First-principles data

According to PBEsol, TaVIr2O8 (Immm, no. 71) (+0.5% isotropic strain within the (001) plane) has a lowest optical phonon frequency at Γ (imaginary shown as negative) of 42.03 cm⁻¹. At the SCAN level, Mg2YSi2 (P4/mmm, no. 123) (+1.6% biaxial strain parallel to (001), zero out-of-plane strain) shows an electronic density of states near the Fermi level (within about 0.2 eV) of 0.312 states/eV per atom.